Simulation summary

* HfW2Mo3N6 in P-3m1, No. 164, at 4 GPa: DFT-PBEsol computed energy gap 0.00 eV
* 1T-hafnium(IV) selenide in P-3m1, No. 164, +3% equibiaxial strain in (0001): DFT-HSE06 computed energy gap 1.03 eV [expt.: unstrained HfSe2 (P-3m1): band gap = 1.13 eV]
* zirconium chloride (ZrCl4) in P2/c, No. 13, -1% [100] uniaxial strain: HSE06@PBE computed energy gap 5.18 eV
* LaPtAl3 in I4mm: DFT-r2SCAN computed energy gap 0.00 eV
* ordered Ga0.875Al0.125P0.25As0.75 in R3, No. 146: HSEsol computed energy gap 0.25 eV
* RuCoNiSi6 in P3m1, No. 156, at 10 GPa: DFT-PBE computed energy gap 0.00 eV
* theta-tantalum(III) nitride in P-6m2, No. 187: vdW-DF computed energy gap 0.00 eV [expt.: TaN (ε, hexagonal B35): band gap = 0 eV (a metal, no gap)]
* cadmoselite (cadmium(II) selenide): DFT-HSE06 computed energy gap 1.57 eV [expt.: band gap = 1.74 eV (α, 298 K)]
* rhombohedral potassium metaniobate, +0.8% equibiaxial strain in (0001): GW (G0W0 from PBE) computed energy gap 3.95 eV
* RuNbO4 in P21/c, No. 14: DFT-PBEsol computed energy gap 0.00 eV
* FeCoPtNi in Pmmm: WC computed energy gap 0.00 eV
* hafnium(IV) silicate (HfSiO4) in F-43m, No. 216, at the lattice parameters of GeSiO4: DFT-r2SCAN computed energy gap 5.48 eV [expt.: unstrained HfSiO4 (amorphous): band gap = 6.0 eV]
* HAlS2 in Pnma, No. 62: DFT-PBEsol (remark: doubtful) computed energy gap 2.85 eV
* MnVNP in Cc, No. 9, -1.6% equibiaxial strain in (001): rev-vdW-DF2 computed energy gap 0.00 eV
* Ba2SrTi3O9 in P4/mmm, No. 123, +1% [001] uniaxial strain: DFT-HSE06 computed energy gap 3.11 eV
* IrCoSi2 in P21, No. 4, +0.5% equibiaxial strain in (001): PW91 computed energy gap 0.00 eV
* Sn2CSi5 in Cmm2, at 2 GPa: DFT (LDA) computed energy gap 0.00 eV
* Ta3VO10 in Pm, +2.4% biaxial strain in the (001) plane: HSE03 computed energy gap 2.70 eV
* ordered In0.625Ga0.375 in C2/m, No. 12: DFT-PBEsol computed energy gap 0.00 eV
* WO3 in Pm-3m: rSCAN computed energy gap 0.92 eV [expt.: WO3 (P21/c): band gap = 2.8 eV (n-type)]
* CaZrC4 in P-1, No. 2, +1.2% equibiaxial strain in (001): DFT-PBEsol computed energy gap 0.00 eV
* GaAl2P3 in Imm2, on the lattice of GaAl2As3: PBE0@PBE computed energy gap 3.08 eV
* WVO4 in Pmn21, +1.5% biaxial strain in the (010) plane: DFT-PBE computed energy gap 0.00 eV
* ordered MoS0.5Se0.25Te1.25 in P3m1, No. 156: HSEsol computed energy gap 0.17 eV